First-principles data

uncovered Ru(0001) compared with a SiOCH surrogate, methylated amorphous SiO2 carrying 2.8 Si-bound CH3 and 1.4 OH per nm², initial uptake of tricarbonyl(1,3-cyclohexadiene)ruthenium after the inhibitor butanal (100 Pa; a layer with a one-molecule gap in each cell wherever it stays), at 10 Pa precursor by transition-state theory on rev-vdW-DF2//r2SCAN+rVV10 (no better than guessing on published processes) (remark: this method missed its lab check on sticking probabilities; first steps on ideal surfaces, not a film's selectivity; one patch of a glass that a learned potential made; the limits are for a further step that takes 1 s or no time; the slab may have a lower form; this approach missed its lab check on selectivity; uptake on Ru(0001) may be too high) => lower limit of the common logarithm of the Ru(0001)-to-SiOCH uptake-rate ratio at 150 °C 6.7, lower limit of the common logarithm of the Ru(0001)-to-SiOCH uptake-rate ratio at 250 °C 5.1, lower limit of the common logarithm of the Ru(0001)-to-SiOCH uptake-rate ratio at 350 °C 4.1, maximum log10 ratio of uptake rates, Ru(0001) over SiOCH, at 150 °C (upper bound) 9.1, maximum log10 ratio of uptake rates, Ru(0001) over SiOCH, at 250 °C (upper bound) 7.0, maximum log10 ratio of uptake rates, Ru(0001) over SiOCH, at 350 °C (upper bound) 5.5